DFT results

With DFT-LDA, we obtain for GaAl3BP5 (space group R3m) (remark: doubtful: it includes the strain energy of another functional's geometry) an E_form of -0.40 eV per atom.
With GGA-PBEsol, we obtain for Ba2CdO3 (space group Immm) a bulk modulus of 81 GPa.
With HSE, we obtain for Cd5SSe5Zn (space group R3) a calculated lowest direct band-gap energy E_dir of 1.756 eV.
Calculations on HfRhAu2 (space group P4/mmm) with optB88-vdW (remark: without LO-TO splitting) yield a highest phonon wavenumber at q = 0 (without LO–TO splitting) of 175 cm-1.
With r²SCAN, we obtain for SiGe4C (space group P3m1) (+2.25% uniaxial strain along [1-100]) a calculated electronic band gap of 0.00 eV.
Calculations on Ca3MgPBiI2 (space group Pm) with r²SCAN (remark: doubtful) yield a static dielectric constant ε0 of 12.4.
With PET-MAD-S 1.6 (machine-learned potential), we obtain for CsLuSeTe (space group R3m) (remark: without LO-TO splitting) a highest phonon wavenumber at q = 0 (without LO–TO splitting) of 172 cm-1.
Calculations on Ga2S2Se (space group Cc) (-2% biaxial strain in the (001) plane) with r²SCAN yield a lowest zone-center optical phonon frequency (negative if imaginary) of 65.17 cm-1.